Within revPBE, a neutral vacant Ti site (10-fold site) in ordered Zr0.25Ti0.75Si2 in C222, #21 (relative to the pure elements, supercell of 36 atoms) (remark: doubtful: it includes the strain energy of another functional's geometry) is found to have a ΔEf of 3.69 eV.
The (110) surface of LiAg2Cd in Fm-3m (7.0 Å film) was studied in PBE+D3 (remark: doubtful: it includes the strain energy of another functional's geometry), where its specific surface energy equals 1.20 J/m².
The (100) facet of TaW2Mo2 in C2/m, #12 (12.9 Å thick film) was studied in r2SCAN meta-GGA, where its work function equals 4.34 eV.
The (11-20) facet of TiNiSi4 in R-3m, #166 (9.1 Å thick film) was studied in r2SCAN meta-GGA, where its electronic DOS in a window of about ±0.2 eV centered on the Fermi energy equals 0.379 states/eV per atom.
VSiC2 in P3m1 was studied in GGA-PBEsol, where its electronic DOS in a window of about ±0.4 eV centered on the Fermi energy equals 0.446 states/eV per atom.
Within GGA-PBEsol, Mg2TiSnO6 in R3, #146 is found to have an ε∞ (isotropic average) of 4.393, a long-wavelength refractive index n∞ averaged over polarisation directions of 2.096 and a birefringence Δn (ne − no) of -0.214.
Within rSCAN, Pt substituting for Ag in AgCuIn4 in I422 (1 in 4) (remark: doubtful: it includes the strain energy of another functional's geometry) is found to have a substitution energy E_sub of -1.50 eV.
ordered Ta0.5Nb0.5O2 in Pmmm, #47 was studied in DFT-LDA, where its electronic DOS in a window of about ±0.4 eV centered on the Fermi energy equals 0.421 states/eV per atom.
Within r2SCAN meta-GGA, Zn substituting for In (site 1 of 2) in In2GaAlSb4 in P3m1 (under -2.4% of biaxial strain in the (0001) plane (on the ordered crystal's own axes), 1 in 8) is found to have a substitution energy E_sub of 0.02 eV.
Within PET-OMat-S (machine-learned potential), In substituting for Ga in CuAu-ordered GaAlAs2 in P-4m2 (1 in 8) is found to have a substitution energy E_sub of 0.29 eV.
Within PBE+D3, a nanosheet of brucite MgH2O2 (2 layers thick) is found to have an E_vac − E_VBM of 4.55 eV.
Within GGA-PBE, Ti2GeO6 in C2, #5 (remark: doubtful) is found to have a me* of 1.79 m0.